r2SCAN+rVV10 with HSE06 band edges gives a vacant S site in In2S2Se (P-3m1) (in the growth environment that most promotes this defect) (remark: further charges may be stable; By its imaginary polar vibration the perfect crystal would distort at 0 K, and these numbers are for the undistorted form) a formation energy with Fermi level in mid gap of -0.97 eV.
HSE06 gives Se on Zn's site in Y2ZnSe4 (Fd-3m) (remark: further charges may be stable) a transition level above valence band (+2/+1) of 0.09 eV, a transition level below conduction band (+2/+1) of 0.97 eV, a transition level above valence band (+1/0) of 0.18 eV and a transition level below conduction band (+1/0) of 0.88 eV.
r2SCAN predicts that a defect pair of substitutional C on the O site and substitutional N on the O site in monoclinic O2Zr (P21/c) (remark: a level of C_O–N_O may be missing) has a transition level above valence band (+5/+3) of 1.61 eV, a transition level above valence band (+3/+2) of 2.21 eV, a transition level above valence band (+2/+1) of 2.48 eV and a transition level above valence band (+1/-3) of 2.91 eV.
r2SCAN predicts that the (001) surface of Mg4TiN4 (P-1) (ending in half a plane of Mg over N) has an empty surface states below conduction bottom of 0.86 eV and a tensile surface stress averaged over directions of 1.5 N/m.
r2SCAN with HSE06 band edges gives substitutional La on the Sr site in AgPSr (P63/mmc) (in the growth environment that most promotes this defect) a formation energy with Fermi level at valence band top (charge +1) of 0.55 eV.
HSE06 predicts that substitutional Sr on the Ag site in AgLaOTe (P4/nmm) (remark: further charges may be stable) has a transition level above valence band (+1/-1) of 1.80 eV, a transition level below conduction band (+1/-1) of 0.60 eV, a transition level above valence band (-1/-3) of 2.19 eV and a transition level below conduction band (-1/-3) of 0.21 eV.
r2SCAN gives a (100)-oriented Mg2O4Ru surface (P4122) (a half layer of O termination above 2 Mg, from the bulk band edges) an ionization energy of 3.69 eV.
r2SCAN with HSE06 band edges predicts that F on O's site in Ba2PtZrO6 (Fm-3m) (in the growth that favours it most) has a formation energy with Fermi level in mid gap of 1.45 eV.
r2SCAN with HSE06 band edges gives substitutional Mn on the vanadium site in BiO11Sr2V3 (P-1) (Wyck. 2i, x/a = 0.14, y/b = 0.11, z/c = 0.84) a unpaired electrons (charge +2) of 0.00, a unpaired electrons (charge +1) of 1, a unpaired electrons (charge 0) of 2, a unpaired electrons (charge -1) of 3 and a unpaired electrons (charge -2) of 4.
r2SCAN predicts that a (120)-oriented GeKNO surface (Pca21) (K (out of KGe) termination above O, N, Ge (out of KGe) and K) has a surface energy of 0.73 J/m2.
r2SCAN+U predicts that BaCu4FeLa4O13 (P4/m) has a volume of 12.6 Å³/atom.
r2SCAN predicts that a statistically disordered mixed crystal of ZnxCr1−xO (x = 0.875) (P63mc) has an energy of formation of -1.60 eV/atom.
r2SCAN+rVV10 gives a (100)-oriented Ge2La6SeTe3 surface (C2/m) (La termination above TeSe) a work function of 2.51 eV.
HSE06 gives substitutional B on the Si site in spodumene (AlLiO6Si2) a transition level above valence band (+2/+1) of 0.56 eV, a transition level below conduction band (+2/+1) of 6.98 eV, a transition level above valence band (+1/0) of 0.80 eV, a transition level below conduction band (+1/0) of 6.74 eV, a transition level above valence band (0/-1) of 1.63 eV and a transition level below conduction band (0/-1) of 5.91 eV.
r2SCAN+rVV10 predicts that the (011) surface of BPS4 (I222) (ending in S over S and BP) has an outer atoms move out from slab middle (S) of 0.05 Å.
r2SCAN gives a (110)-oriented MgO4RhZn surface (Imma) (Zn termination above MgRhO4 and, on the other side, MgRhO4 termination above Zn) a mean surface energy of 1.46 J/m² and a mean tensile surface stress averaged over directions of 0.0 N/m.